{"compound": "GaN", "system": "B at the Ga position complexed with F at the N position", "method": "r2SCAN", "ΔE relative to the closest pair (lowest found, q = +2, d = 3.23 Å) [eV]": 1.19, "ΔE relative to the closest pair (lowest found, q = +2, d = 3.73 Å) [eV]": 1.12, "ΔE relative to the closest pair (lowest found, q = +2, d = 3.74 Å) [eV]": 1.10, "ΔE relative to the closest pair (lowest found, q = +2, d = 4.54 Å) [eV]": 1.07}
{"compound": "monoclinic HfO₂", "system": "Ca at the Hf position complexed with Ti at the Hf position", "method": "r2SCAN", "ΔE relative to the closest pair (lowest found, q = -2, d = 4.54 Å) [eV]": 0.26}